## antipolar orthorhombic (Pbca) HfO2 with Y on 12.5% of the cation sites and compensating vacancies on 3.12% of the O sites, with the dopants clustered on neighbouring sites, stress-free, Hf28Y4O62 cell
r2SCAN+rVV10 results
shortest pseudocubic lattice parameter: 5.039 Å
intermediate pseudo-cubic cell parameter: 5.112 Å
largest of the three pseudocubic cell lengths: 5.231 Å

## Sc-doped tetragonal (P42/nmc) ZrO2 with Sc on 12.5% of cation sites and compensating vacancies on 3.12% of O sites, clamped to the polar phase's (111) plane at +2% biaxial strain, in its own lowest orientation, one quasi-random Zr28Sc4O62 cell
DFT-r2SCAN results
remark: not checked against measurements; the tetragonal cell is distorted, and is tetragonal only on average
shortest pseudocubic lattice parameter: 5.113 Å
intermediate pseudo-cubic cell parameter: 5.138 Å
largest of the three pseudocubic cell lengths: 5.228 Å

## antipolar o-ZrO2 (Pbca) with 6.25% of cation sites occupied by Si and 6.25% by Ce, stress-free, one quasi-random Zr28Si2Ce2O64 cell
DFT (LDA) results
remark: not checked against measurements
shortest pseudocubic lattice parameter: 5.004 Å
intermediate pseudo-cubic cell parameter: 5.054 Å
largest of the three pseudocubic cell lengths: 5.205 Å

## Sc,Cl-codoped t-ZrO2 (P42/nmc) with 6.25% Sc on the cation sublattice and 3.12% Cl on the anion sublattice, stress-free, one quasi-random Zr30Sc2O62Cl2 cell
DFT-HSE06 results
remark: not checked against measurements; the tetragonal cell is distorted, and is tetragonal only on average
shortest pseudocubic lattice parameter: 5.120 Å
intermediate pseudo-cubic cell parameter: 5.132 Å
largest of the three pseudocubic cell lengths: 5.294 Å

## Sr/Ta co-doped tetragonal HfO2 (P42/nmc) with 3.12% Sr and 6.25% Ta on the cation sites, stress-free, one quasi-random Hf29Ta2SrO64 cell
r2SCAN+rVV10 results
remark: not checked against measurements; the tetragonal cell is distorted, and is tetragonal only on average
shortest pseudocubic lattice parameter: 5.086 Å
intermediate pseudo-cubic cell parameter: 5.088 Å
largest of the three pseudocubic cell lengths: 5.142 Å

## P21/c monoclinic phase of HfO2 with Al dopants on 9.38% of cation sites and V co-dopants on 9.38%, stress-free, one quasi-random Hf26Al3V3O64 cell
DFT-r2SCAN results
remark: not checked against measurements
shortest pseudocubic lattice parameter: 5.056 Å
intermediate pseudo-cubic cell parameter: 5.072 Å
largest of the three pseudocubic cell lengths: 5.337 Å

## antipolar o-HfO2 (Pbca) with 12.5% Sc cation substitution compensated by 3.12% vacancies on the O sublattice, clamped to the polar phase's (111) plane at -2% biaxial strain, in its own lowest orientation, one quasi-random Hf28Sc4O62 cell
DFT (LDA) results
remark: not checked against measurements
shortest pseudocubic lattice parameter: 4.941 Å
intermediate pseudo-cubic cell parameter: 4.996 Å
largest of the three pseudocubic cell lengths: 5.107 Å

## P21/c monoclinic phase of Hf0.5Zr0.5O2 with La dopants on 9.38% of cation sites and V co-dopants on 9.38%, stress-free, one quasi-random Hf13Zr13La3V3O64 cell
DFT-r2SCAN results
remark: not checked against measurements
shortest pseudocubic lattice parameter: 5.161 Å
intermediate pseudo-cubic cell parameter: 5.195 Å
largest of the three pseudocubic cell lengths: 5.415 Å

## Sr/Mo co-doped tetragonal HfO2 (P42/nmc) with 3.12% Sr and 3.12% Mo on the cation sites, stress-free, one quasi-random Hf30SrMoO64 cell
r2SCAN+rVV10 results
remark: not checked against measurements; the tetragonal cell is distorted, and is tetragonal only on average
shortest pseudocubic lattice parameter: 5.068 Å
intermediate pseudo-cubic cell parameter: 5.076 Å
largest of the three pseudocubic cell lengths: 5.205 Å

## HfO2:Sc (Pca2₁, 6.25% cation-site substitution, 1.56% of O sites vacant for charge balance), clamped to the polar phase's (001) plane at -1% biaxial strain, in its own lowest orientation, one quasi-random Hf30Sc2O63 cell
DFT (LDA) results
remark: not checked against measurements
shortest pseudocubic lattice parameter: 4.927 Å
intermediate pseudo-cubic cell parameter: 5.043 Å
largest of the three pseudocubic cell lengths: 5.123 Å

## P21/c monoclinic phase of ZrO2 with Ba dopants on 3.12% of cation sites and Mo co-dopants on 3.12%, stress-free, one quasi-random Zr30BaMoO64 cell
DFT-HSE06 results
remark: not checked against measurements
shortest pseudocubic lattice parameter: 5.174 Å
intermediate pseudo-cubic cell parameter: 5.204 Å
largest of the three pseudocubic cell lengths: 5.364 Å

## non-polar orthorhombic (Pbcn) Hf0.5Zr0.5O2, clamped to the polar phase's (011) plane at +3% biaxial strain, in its own lowest orientation, one quasi-random Hf16Zr16O64 cell
DFT (LDA) results
remark: not checked against measurements
shortest pseudocubic lattice parameter: 4.800 Å
intermediate pseudo-cubic cell parameter: 5.354 Å
largest of the three pseudocubic cell lengths: 5.603 Å

## HfO2:Be (Pca2₁, 3.12% cation-site substitution, 1.56% of O sites vacant for charge balance), clamped to the polar phase's (111) plane at -2% biaxial strain, in its own lowest orientation, one quasi-random Hf31BeO63 cell
DFT (LDA) results
remark: not checked against measurements
shortest pseudocubic lattice parameter: 4.946 Å
intermediate pseudo-cubic cell parameter: 4.952 Å
largest of the three pseudocubic cell lengths: 5.142 Å

## antipolar orthorhombic (Pbca) ZrO2 with Tm on 12.5% of the cation sites and compensating vacancies on 3.12% of the O sites, stress-free, one quasi-random Zr28Tm4O62 cell
DFT (LDA) results
remark: not checked against measurements
shortest pseudocubic lattice parameter: 5.040 Å
intermediate pseudo-cubic cell parameter: 5.077 Å
largest of the three pseudocubic cell lengths: 5.201 Å

## monoclinic HfO2 of space group P21/c doped with Al at a 6.25% cation-site fraction and H at a 3.12% anion-site fraction, stress-free, one quasi-random Hf30Al2O62H2 cell
DFT-HSE06 results
remark: not checked against measurements
shortest pseudocubic lattice parameter: 5.127 Å
intermediate pseudo-cubic cell parameter: 5.137 Å
largest of the three pseudocubic cell lengths: 5.284 Å

## monoclinic HfO2 of space group P21/c doped with Y at a 3.12% cation-site fraction and F at a 1.56% anion-site fraction, stress-free, one quasi-random Hf31YO63F cell
DFT-HSE06 results
remark: not checked against measurements
shortest pseudocubic lattice parameter: 5.140 Å
intermediate pseudo-cubic cell parameter: 5.180 Å
largest of the three pseudocubic cell lengths: 5.312 Å

## P21/c monoclinic phase of Hf0.5Zr0.5O2 with Zn dopants on 3.12% of cation sites and W co-dopants on 3.12%, stress-free, one quasi-random Hf15Zr15ZnWO64 cell
DFT (LDA) results
remark: not checked against measurements
shortest pseudocubic lattice parameter: 5.057 Å
intermediate pseudo-cubic cell parameter: 5.150 Å
largest of the three pseudocubic cell lengths: 5.217 Å

## antipolar o-HfO2 (Pbca) with 6.25% Gd cation substitution compensated by 1.56% vacancies on the O sublattice, clamped to the polar phase's (001) plane at +1% biaxial strain, in its own lowest orientation, one quasi-random Hf30Gd2O63 cell
r2SCAN+rVV10 results
remark: not checked against measurements
shortest pseudocubic lattice parameter: 4.994 Å
intermediate pseudo-cubic cell parameter: 5.087 Å
largest of the three pseudocubic cell lengths: 5.303 Å

## antipolar Pbca-ZrO2 with 1.56% O-site vacancies that are not charge-compensated, clamped to the polar phase's (001) plane at -2% biaxial strain, in its own lowest orientation, Zr32O63 cell
r2SCAN+rVV10 results
remark: not checked against measurements
shortest pseudocubic lattice parameter: 4.960 Å
intermediate pseudo-cubic cell parameter: 5.165 Å
largest of the three pseudocubic cell lengths: 5.263 Å

## centrosymmetric orthorhombic (Pbcn) HfO2 with Ca dopants on 6.25% and W dopants on 6.25% of the metal sites, stress-free, one quasi-random Hf28Ca2W2O64 cell
DFT-PBEsol results
remark: not checked against measurements
shortest pseudocubic lattice parameter: 4.910 Å
intermediate pseudo-cubic cell parameter: 5.208 Å
largest of the three pseudocubic cell lengths: 5.726 Å

## antipolar o-Hf0.5Zr0.5O2 (Pbca) with 3.12% Sr cation substitution compensated by 1.56% vacancies on the O sublattice, clamped to the polar phase's (111) plane at +2% biaxial strain, in its own lowest orientation, one quasi-random Zr16Hf15SrO63 cell
r2SCAN+rVV10 results
remark: not checked against measurements
shortest pseudocubic lattice parameter: 5.082 Å
intermediate pseudo-cubic cell parameter: 5.129 Å
largest of the three pseudocubic cell lengths: 5.300 Å

## P42/nmc tetragonal polymorph of ZrO2 with 3.12% of the anion sites substituted by N and 3.12% by Cl, stress-free, Zr32O60N2Cl2 cell
DFT-PBEsol results
remark: not checked against measurements; the tetragonal cell is distorted, and is tetragonal only on average
shortest pseudocubic lattice parameter: 5.115 Å
intermediate pseudo-cubic cell parameter: 5.128 Å
largest of the three pseudocubic cell lengths: 5.254 Å

## antipolar orthorhombic (Pbca) ZrO2 with Al on 6.25% of the cation sites and compensating vacancies on 1.56% of the O sites, the dopants filling adjacent cation planes in turn normal to the polar phase's c axis, stress-free, Zr30Al2O63 cell
DFT-PBEsol results
remark: not checked against measurements
shortest pseudocubic lattice parameter: 5.009 Å
intermediate pseudo-cubic cell parameter: 5.055 Å
largest of the three pseudocubic cell lengths: 5.217 Å

## antipolar o-Hf0.5Zr0.5O2 (Pbca) with 12.5% Gd cation substitution compensated by 3.12% vacancies on the O sublattice, clamped to the polar phase's (111) plane at -2% biaxial strain, in its own lowest orientation, one quasi-random Hf14Zr14Gd4O62 cell
r2SCAN+rVV10 results
remark: not checked against measurements
shortest pseudocubic lattice parameter: 5.067 Å
intermediate pseudo-cubic cell parameter: 5.110 Å
largest of the three pseudocubic cell lengths: 5.201 Å